crystal & space group & case & functional & remark & result \\
\hline
amorphous In-Ga oxide (In:Ga = 1:2) & - & O atom (bonded to 1 In and 2 Ga; 2.71 Å from the defect) at an O vacancy holding one H (charge -1; as H on metal; the missing O was bonded to 4 Ga; nearest metals Ga at 1.7 Å, Ga at 2.0 Å, Ga at 2.2 Å, Ga at 2.2 Å and Ga at 3.3 Å) & LAK on r2SCAN geometries & such values missed their lab check; a learned potential made the glass; it may ionize in a larger cell; metals trap two of the electrons, and in HSE06 such forms are almost never as stable as charge +1 & ¹⁷O quadrupolar coupling constant C_Q 4.89 MHz \\
gaseous NbCl5⁺ & - & doublet, cation of: niobium pentachloride & ωB97X-D3(BJ) & - & Hirshfeld atomic charge of Nb 0.79 e; minimum Hirshfeld atomic charge q(Cl) -0.01 e; most positive stockholder (Hirshfeld) charge of any Cl atom 0.09 e; spin population (Hirshfeld) of the niobium atom 0.01; lowest Hirshfeld spin population among the chlorine atoms 0.00; highest Hirshfeld-partitioned spin population at a single Cl center 0.50 \\
beta-Si3N4 & P63/m, hexagonal & magnesium–hydrogen defect pair (Mg_Si–H_i), charge -1, atom: Mg with 4 N at 1.91 to 2.03 Å, part of the defect & r²SCAN & - & net Bader charge on Mg in the ground state 1.61 e \\
diamond cubic Si & Fd-3m & vacancy of Si, net spin 1 μB at charge -1 and 0 μB at charge -2 & r²SCAN & the spin is unsure; a lower electronic state was found; one vibration describes it poorly; such values missed their lab check & Huang-Rhys parameter for charge state -1, from the relaxed geometry of charge state -2 8.8; ħΩ (charge -1, -1/-2 configuration coordinate) 14 meV; Huang-Rhys parameter for charge state -2, from the relaxed geometry of charge state -1 20; ħΩ (charge -2, -1/-2 configuration coordinate) 18 meV \\
gas-phase dissociative ionization e⁻ + ZrCpF2 → ZrF2 + Cp⁺ + 2 e⁻ & - & - & B2GP-PLYP-D3(BJ)//ωB97X-D3(BJ) & not checked against measurements; a ground state's spin is unsure & thermodynamic threshold (T = 0 K) 12.99 eV \\
gaseous CuCp(OH2) & - & name: aqua(cyclopentadienyl)copper & binary-encounter-Bethe (BEB) theory on Hartree-Fock orbitals with an ωB97M-V threshold & not checked against measurements; Hartree-Fock's electronic state may differ from DFT's & electron-impact ionisation rate coefficient for Maxwellian electrons at kT = 2 eV 1.5e-15 m³/s; electron-impact ionisation rate coefficient for Maxwellian electrons at kT = 3 eV 6.9e-15 m³/s; electron-impact ionisation rate coefficient for Maxwellian electrons at kT = 5 eV 3e-14 m³/s; electron-impact ionisation rate coefficient for Maxwellian electrons at kT = 10 eV 1.2e-13 m³/s \\
hydrolysis of the Ge–Si bond in the SiGe cluster model GeH2(SiH3)-SiH3 by H2O in aqueous solution & - & 3 additional explicit water molecules, pure water, direct pathway without an adduct & LC-ωPBE-D3(BJ)/SMD//B3LYP-D4 & this method missed its lab check; in ωB97M-V/SMD it lies below a neighboring minimum, so is no barrier from that side & ΔG(separated reactants → TS2) at 25 °C with 2 H transfers in TS2 190.1 kJ mol⁻¹ \\
the aqueous cleavage of the Si-O bond of Si(OSiH3)F2-OSiH3 (a cluster model of SiO2) by F⁻ with NH4⁺ & - & 3 further explicit waters, etchant at 1 mol/L, its parts already together, an alternative to the lowest path found, associative path & r2SCAN-D4/SMD//B3LYP-D4 & this method missed its lab check & Gibbs free energy of activation ΔG‡ at 25 °C for the greatest climb from the reactants or any previously reached minimum 38.5 kJ mol⁻¹ \\
bare TiN(100) versus amorphous Al2O3 with 7.2 OH per nm² & - & initial uptake of bis(tert-butylimido)bis(dimethylamido)molybdenum after the inhibitor 3-hexyne (100 Pa; a full layer wherever it stays), precursor at 10 Pa & transition-state theory on r2SCAN+rVV10 (no better than guessing on published processes) & this method missed its lab check on sticking probabilities; first steps on ideal surfaces, not a film's selectivity; one patch of a glass that a learned potential made; the slab has a lower form; this approach missed its lab check on selectivity; uptake on TiN(100) is rough & lg of the uptake rate on TiN(100) relative to that on Al2O3, at 150 °C -28.6 \\
near-interface N_O plus F in an a-Al2O3/a-InGaZnO4 stack & - & 6.5 Å deep in a-InGaZnO4, measured from interface 1 & r²SCAN & one site in one model; the glass itself may hold the carrier; includes a wider rearrangement of the stack; an unsure charge correction; its depth differs with its charge; the same calculation in HSE06 missed its lab check & defect level (+4/0) above EV of a-InGaZnO4 1.42 eV; defect level (+4/-2) above EV of a-InGaZnO4 1.41 eV \\
TiAl3 & I4/mmm & La on Al's site, the lowest of the inequivalent sites & PBEsol on r2SCAN geometries & not checked against measurements & La impurity formation energy, referenced to bulk La and bulk Al 2.20 eV \\
4H-SiC & P63mc & B on C's site next to F on C's site, 4H polytype, charge +2, on the C site with 4 Si at 1.89 Å and the C site with 4 Si at 1.88 to 1.90 Å & r²SCAN & such values missed their lab check & C 1s binding-energy shift from the defect-free crystal in the initial-state approximation (average of 2 atoms 2.7 Å from the defect center) 1.02 eV; C 1s binding-energy shift from the defect-free crystal in the initial-state approximation (average of 2 atoms 3.4 Å from the defect center) 1.15 eV; initial-state ΔBE(C 1s) vs. defect-free crystal (single atom at r = 3.8 Å from defect center) 0.93 eV; C 1s binding-energy shift from the defect-free crystal in the initial-state approximation (average of 2 atoms 4.0 Å from the defect center) 1.13 eV; C 1s binding-energy shift from the defect-free crystal in the initial-state approximation (average of 2 atoms 4.3 Å from the defect center) 0.89 eV \\
wurtzite-type ZnO with calcium substituted on 25% of the cation sites & - & (0001) film, εxx = εyy = -1%, single SQS cell (Zn36Ca12O48) & r2SCAN+rVV10 & - & average Bader charge of Zn 1.27 e; average Bader charge of Ca 1.53 e; average Bader charge of O -1.33 e \\
surface reaction NH3_ads → NH2_ads + H_ads on Rh(111) with 2.0 × 10¹⁴ cm⁻² of preadsorbed CH2CHCH2 & - & slab cell with a surface area of 1.01 nm² & optB88-vdW//rev-vdW-DF2 & not checked against measurements & ΔE_rxn (species adsorbed separately) 0.07 eV \\
amorphous quaternary In-Ga-Zn-O oxide, In:Ga:Zn = 1:1:4 by atom count & - & - & HISS & a learned potential made the glass; larger cells give narrower gaps & computed gap with band-tail states included 3.27 eV \\
amorphous InGaZnO4 generated with a cooling rate of 270 K/ps & - & Zn atom (bonded to 4 O; 2.54 Å from the defect) at interstitial H (charge -1; as H on metal; nearest metals Ga at 1.5 Å, Zn at 2.5 Å, In at 2.6 Å, Zn at 2.9 Å and In at 3.3 Å) & r²SCAN & such values missed their lab check; a learned potential made the glass; usually not the lowest form at this charge & QCC C_Q for Zn-67 20.8 MHz; η (EFG) 0.72 \\
aqueous reaction CH3C(O)OOH + H14OSi9 (SMILES O[Si]12[SiH2][SiH]3[SiH2][SiH]([SiH2][SiH]1[SiH2]3)[SiH2]2) → CH3COOH + H14O2Si9 (SMILES O[Si]12O[SiH]3[SiH2][SiH]([SiH2][SiH]([SiH2]3)[SiH2]1)[SiH2]2) & - & solutes in molecular (undissociated) form, 1 M in pure water, implicit solvation only & LC-ωPBE-D3(BJ)/SMD//B3LYP-D4 & checked against only a few measurements & ΔG_rxn at 25 °C -502.8 kJ mol⁻¹ \\
H2S adsorbate on the (101) surface of α-cristobalite SiO2 bearing 2.4 Me3SiO– and 2.4 OH groups per nm² & - & 0.61 intact molecules per nm² & rev-vdW-DF2//r2SCAN+rVV10 & not checked against measurements; one of several forms of this termination & energy of adsorption, negative when adsorption is favorable -0.45 eV \\
one Ga atom on free-standing pristine graphene & - & - & r2SCAN+rVV10 & this method missed its lab check; may not be converged & adsorption energy at the most stable site, relative to the isolated atom (positive = bound) 0.98 eV; ΔETS for atom permeation, referenced to the gas-phase atom 8.91 eV; ΔE at the most stable site vs. bulk Ga 2.05 eV; E_f of the penetration transition state (μ_Ga = bulk Ga) 11.94 eV \\
amorphous Ga2O3 & - & O atom (neighbours Ga at 1.82 Å (which has 4 O), Ga at 1.87 Å (5 O), Ga at 1.94 Å (5 O); 3.14 Å from the defect) at an O vacancy (charge +2; the missing O was bonded to 3 Ga; nearest metals Ga at 1.8 Å, Ga at 2.2 Å, Ga at 2.4 Å, Ga at 2.4 Å and Ga at 3.2 Å), 1 eV broadening, energy scale calibrated to ZnO's measured peak & r2SCAN with a full core hole & not checked against measurements; a learned potential made the glass; includes a lasting rearrangement of the glass & peak absorption cross section at the oxygen K edge (1st peak out of 2) 1.08 Mb; O K-edge XAS intensity at the top of peak 2 of 2 (as a cross section) 0.56 Mb \\
CCHCHO* + O* → CCHCO* + OH* step on the (0001) surface of Ru & - & - & optB88-vdW//rev-vdW-DF2 & not checked against measurements & ΔE_rxn (species adsorbed separately) 0.65 eV \\
m-ZrO2 & - & diffusion of interstitial hydrogen, path: the lowest for long-range travel within one plane, charge -1 & HSE & not checked against measurements & migration barrier 1.53 eV; activation volume for migration (positive when the barrier increases with pressure) 0.4 Å^3; strain derivative of the migration barrier for biaxial strain in the (001) plane (tensile positive) 7 meV/%; dE_m/dε (uniaxial stress ∥ [100], tensile ε > 0) 30 meV/% \\
gas-phase reaction Ru(triaz)3 → Ru(triaz)2 + triaz & - & triaz: 1,3-diisopropyltriazenido & PBE0-D3(BJ) & not checked against measurements & bond-breaking enthalpy at 298 K 283.8 kJ mol⁻¹; molar reaction entropy Δ_rS_m at 298 K and 1 bar 255 J/(mol K) \\
zinc- and tantalum-codoped wurtzite GaN, with 16.7% and 8.33% of cation sites occupied, respectively & - & σ = 0, monodomain, single SQS configuration, Ga36Zn8Ta4N48 & GGA-PBEsol & the same calculation in r2SCAN+rVV10 missed its lab check & 33 component of the piezoelectric strain tensor d 3.8 pm/V; 31 component of the piezoelectric strain tensor d -1.7 pm/V; 15 component of the piezoelectric strain tensor d -3.0 pm/V; effective piezoelectric coefficient d33,f of a clamped film along c 2.69 pm/V \\
amorphous phase of In-Ga-Zn-O with 1:1:2 cation stoichiometry & - & In atom (bonded to 6 O at 2.10 to 2.30 Å), non-defective cell, melt-quench realization 1 & r²SCAN & such values missed their lab check, which had only other elements; a learned potential made the glass & ¹¹⁵In NQCC (C_Q) 173 MHz; η (EFG) 0.16 \\
C & Fd-3m, cubic & aluminum interstitial (Al_i), in the lowest-energy configuration along its migration path & r²SCAN & this method missed its lab check & lowest diagonal component of the elastic dipole tensor in its principal axes, for charge state +1 and a Fermi level at the valence band edge (positive if it swells the crystal) 22.3 eV; second-largest principal value of the elastic dipole tensor Pij at q = +1 with the Fermi level at the valence band edge (positive sign for expansion) 27.8 eV; highest elastic dipole principal value for the defect with charge +1, Fermi level at the top of the valence band (expansion positive) 80.9 eV \\
HCl/NiSi(010) adsorption system, bare substrate, Pnma axes with b < a and b < c & - & 0.89 intact molecules per nm² & r2SCAN+rVV10 & the thin slab distorts; the surface is metastable, as it has a lower form; at best metastable, as a reacted form is lower in r2SCAN+rVV10 & q_ads (Bader, net) 0.02 e; change in work function on adsorption (ΔΦ) -0.46 eV \\
an isolated pair of neutral Ni and Hf atoms & - & lowest electronic state found, the interaction energy over the bare nuclei's repulsion & scalar-relativistic r2SCAN & not checked against measurements & Coulomb screening factor for atoms 0.7 Å apart 0.0168; Coulomb screening factor for atoms 0.8 Å apart 0.0106; Coulomb screening factor for atoms 0.9 Å apart 0.00681 \\
BH* dissociation into B* and H* on Cl-covered Mo(110) (8.9 Cl atoms nm⁻²) & - & slab cell with a surface area of 1.12 nm² & rev-vdW-DF2 & this method missed its lab check on clean surfaces' barriers; the barrier may be too high, as the path starts above the reactants' lowest state; the layer rearranges into a higher form than its reference, and a lower one may exist & forward barrier Ea,fwd, referenced to the adsorbed reactant 1.02 eV; difference in gas-referenced transition-state energy between the covered and clean surfaces (covered − clean) 1.23 eV \\
asymmetric 27.8° grain boundary (2 -8 7)/(-10 4 1) (Σ13) in fluorite NiSi2 & - & - & r2SCAN + Landauer transport & this method missed its lab check on pure metals' clean boundaries & area-specific resistance 4.12 fΩ m²; electron reflection coefficient R (mean), (2 -8 7) side incidence 69.7 %; electron reflection coefficient R (mean), (-10 4 1) side incidence 68.4 %; area-normalized Landauer conductance 0.1675 ×10¹⁵ S/m² \\
Si–Si bond rupture in aqueous medium with HF2⁻ as the etching species (silicon represented by the cluster Si(SiH3)F2–SiH3) & - & 3 added explicit waters, c(etchant) = 1 mol/L, along the associative path & ωB97M-V/SMD//B3LYP-D4 & this method missed its lab check & relative free energy of the product complex (PC) at 25 °C, with the sum of the isolated reactants set to zero -145.4 kJ mol⁻¹ \\
a-Si:H with 10 at.% H (H12Si108 model) & - & one HF molecule, one simulation cell's bottleneck, ring of 11 Si atoms, centered 1.46 Å from the closest atom of the pristine glass, closest contact H···H = 1.22 Å & r2SCAN on r2SCAN+rVV10 geometries & not checked against measurements; a learned potential made the glass; for the intact gas, which may also react with the glass; a lower path may be missing & gas permeation barrier, taken as the maximum insertion energy along the easiest path through the glass with respect to the free gas 1.21 eV; activation energy for diffusion, from the most stable site to the top of the easiest path through the glass 1.29 eV \\